{"formula": "SiO2 on strained Si0.75Ge0.25(110) lattice-matched in plane to Si", "case": "O atom (bonded to 2 Si at 1.62 to 1.63 Å with an angle of 131°; 5.9 Å into the amorphous SiO2 from the interface) in a stack", "xc": "HSE06", "remark": "one small model of the interface", "IAO partial charge on O in the ground state [e]": -0.92}
{"formula": "SiO2/Si(110) interface", "case": "O atom (bonded to 2 Si at 1.64 to 1.65 Å with an angle of 128°; 3.3 Å from the defect's centre; 0.9 Å into the amorphous SiO2 from the interface) at a Si dangling bond (backed by three Si, a centre of the Pb family) (charge +1; 1.1 Å into the Si from the interface) in a stack", "xc": "HSE06", "remark": "one small model of the interface", "IAO partial charge on O in the ground state [e]": -0.89}
{"formula": "all-amorphous Al2O3-on-InGaZnO4 stack", "case": "O atom (bonded to 1 H at 0.98 Å, 1 Ga at 1.91 Å and 1 Zn at 1.92 Å; bonded to the added H; 1.7 Å into the amorphous InGaZnO4 from the interface) at an O vacancy with added 2 H (charge +4; 1.8 Å into the amorphous InGaZnO4 from the interface) in a stack", "xc": "HSE06", "remark": "one small model of the interface; includes a wider rearrangement of the stack; atoms move off their sites; the passivant doesn't stay bonded at the defect; the defect has rebonded away from its first site", "IAO partial charge on O in the ground state [e]": -0.85}
{"formula": "all-amorphous Al2O3-on-In3GaZn2O8 stack", "case": "O atom (bonded to 1 Ga at 1.86 Å, 1 Zn at 1.98 Å and 1 In at 2.12 Å; 1.1 Å into the amorphous In3GaZn2O8 from the interface) in a stack", "xc": "HSE06", "remark": "one small model of the interface", "IAO partial charge on O in the ground state [e]": -0.94}
{"formula": "a-Al2O3-coated MoS2 monolayer", "case": "O atom (bonded to 1 H at 0.97 Å and 2 Al at 1.76 to 1.96 Å; 2.1 Å into the amorphous Al2O3 from the interface) in a stack", "xc": "HSE06 on HSE06+D3(BJ) geometries", "remark": "one small model of the interface", "IAO partial charge on O in the ground state [e]": -0.81}
{"formula": "Al2O3 on the cation-terminated (001) face of In0.5Ga0.5As", "case": "O atom (bonded to 4 Al at 1.80 to 2.08 Å; 4.2 Å from the defect's centre; 4.2 Å into the amorphous Al2O3 from the interface) at an O vacancy (charge +2; 3.3 Å into the amorphous Al2O3 from the interface) in a stack", "xc": "HSE06", "remark": "one small model of the interface; the alloy is an ordered stand-in", "IAO partial charge on O in the ground state [e]": -0.87}
{"formula": "HfO2/SiO2 on Si(001) (model 2)", "case": "O atom (bonded to 3 Hf at 2.05 to 2.26 Å; 4.9 Å into the amorphous HfO2 from the SiO2/HfO2 interface nearest the channel's lower face) in a stack", "xc": "HSE06", "remark": "one small model of the interface", "IAO partial charge on O in the ground state [e]": -0.79}
{"formula": "amorphous Al2O3 on amorphous InGa3Zn2O8", "case": "O atom (bonded to 1 H at 0.97 Å, 1 Ga at 1.86 Å and 1 In at 2.31 Å; bonded to the added H; 3.8 Å into the amorphous InGa3Zn2O8 from the interface) at a Ga vacancy with added 2 H (charge -1; 2.4 Å into the amorphous InGa3Zn2O8 from the interface) in a stack", "xc": "HSE06", "remark": "one small model of the interface; includes a wider rearrangement of the stack", "IAO partial charge on O in the ground state [e]": -0.78}
{"formula": "a-Al2O3/(-201) β-Ga2O3 heterostructure", "case": "O atom (bonded to 3 Al at 1.75 to 1.87 Å; 3.0 Å from the defect's centre; 3.4 Å into the amorphous Al2O3 from the interface) at an O vacancy (charge +2; 5.4 Å into the amorphous Al2O3 from the interface) in a stack", "xc": "HSE06", "remark": "one small model of the interface; the glass has partly ordered; includes a wider rearrangement of the stack; atoms move off their sites", "IAO partial charge on O in the ground state [e]": -0.90}
{"formula": "amorphous HfO2 on amorphous Al2O3", "case": "O atom (bonded to 1 Al at 1.84 Å and 2 Hf at 2.08 to 2.12 Å; 2.8 Å from the defect's centre; 1.7 Å into the amorphous HfO2 from the interface) at an O vacancy (charge +1; spin moment 1 μB; 3.1 Å into the amorphous HfO2 from the interface) in a stack", "xc": "HSE06", "remark": "one small model of the interface", "IAO partial charge on O in the ground state [e]": -0.83}
{"formula": "a-SiO2/(010) β-Ga2O3 heterostructure", "case": "O atom (bonded to 2 Si at 1.61 Å with an angle of 127°; 6.2 Å into the amorphous SiO2 from the interface) in a stack", "xc": "HSE06", "remark": "one small model of the interface", "IAO partial charge on O in the ground state [e]": -0.92}
{"formula": "all-amorphous ZrO2-on-Al2O3 stack", "case": "O atom (bonded to 1 Al at 1.85 Å and 3 Zr at 2.07 to 2.52 Å; 0.6 Å into the amorphous ZrO2 from the interface) in a stack", "xc": "HSE06", "remark": "one small model of the interface", "IAO partial charge on O in the ground state [e]": -0.83}